crystal & space group & functional & result \\
\hline
B20 chromium monosilicide & - & DFT-LDA & spin moment of Cr 0.00 μB \\
In2Te3 (indium(III) telluride) & Imm2 & GGA-PBE & lattice constant c 6.389 Å \\